## LaNi4Sc [#216]
DFT-HSE06 results
density of states within about 0.4 eV of the Fermi level: 0.371 states/eV per atom

## CN4Nb2Ti3 [#107]
r²SCAN+D3(BJ) results
density of states within about 0.4 eV of the Fermi level: 0.383 states/eV per atom

## Ag3InLa3 [#2], B_i^0 defect, 28-atom cell
DFT-PBEsol results
density of states within about 0.4 eV of the Fermi level: 1.004 states/eV per atom

## AlMg3Pd [#59]
BEEF-vdW results
remark: doubtful: it relaxed to a cell whose proportions differ from the given one's by over 8%
density of states within about 0.4 eV of the Fermi level: 0.348 states/eV per atom

## Ti2VMoC4 [R3m], Hf substituting for Ti (site 1 of 2), 1 in 8
DFT-PBEsol results
remark: doubtful: the cells may differ in a second way, such as a distortion that only some of them made, so their differences needn't come from the stated change
density of states within about 0.4 eV of the Fermi level: 0.367 states/eV per atom

## CGe4 [#166], As_Ge defect (site 3 of 4), 1 in 24
GFN1-xTB (tight binding) results
density of states within about 0.4 eV of the Fermi level: 0.146 states/eV per atom

## Ta2W2MoSi10 [Fmm2], neutral Si vacancy (next to 3 Mo, 5 Si, 1 Ta and 1 W), 45-atom cell
DFT-r2SCAN results
density of states within about 0.4 eV of the Fermi level: 0.256 states/eV per atom

## D022 Pd3Ta [#139], Ag_Pd defect (site 2 of 2), 1 in 27
r²SCAN+SOC results
density of states within about 0.4 eV of the Fermi level: 0.369 states/eV per atom

## AuTlSb [Pna21], neutral Au vacancy (site 2 of 2), 24-atom cell
DFT-HSE06 results
density of states within about 0.4 eV of the Fermi level: 0.290 states/eV per atom

## Mn2Nb3Ru [#123]
DFT-r2SCAN results
density of states within about 0.4 eV of the Fermi level: 0.659 states/eV per atom

## TiTaCu [P4/nmm], neutral Ti vacancy, 24-atom cell
DFT-r2SCAN results
density of states within about 0.4 eV of the Fermi level: 0.901 states/eV per atom

## Mg4Ni5Sn6 [#8]
r²SCAN+rVV10 results
density of states within about 0.4 eV of the Fermi level: 0.449 states/eV per atom

## F6IrLi [#148], Na_Li defect, 1 in 4
DFT-r2SCAN results
remark: doubtful: the run may have ended in a false, metastable or unconverged electronic or spin state
density of states within about 0.4 eV of the Fermi level: 0.343 states/eV per atom
spin polarisation near the Fermi level: -97.80 %

## CoMoP2 [#194], V_Co^0 defect, 32-atom cell
rMS-RPBEl results
density of states within about 0.4 eV of the Fermi level: 0.359 states/eV per atom

## CaCo2GeSi [#107], Zn_Si defect, 1 in 5
DFT-PBEsol results
density of states within about 0.4 eV of the Fermi level: 0.548 states/eV per atom

## V3Si [Fm-3m]
DFT-PBEsol results
density of states within about 0.4 eV of the Fermi level: 1.073 states/eV per atom